Simulation summary

NaPd3H2 (#65) (r2SCAN structure, axes c < a < b) was studied in HSE, where its ballistic conductance per unit area across the (111) plane equals 0.549 ×10¹⁵ S/m². gaseous CClI2 (name: chlorodiiodomethyl radical) was studied in ωB97M-V//ωB97X-D3(BJ), where its AIE equals 7.64 eV.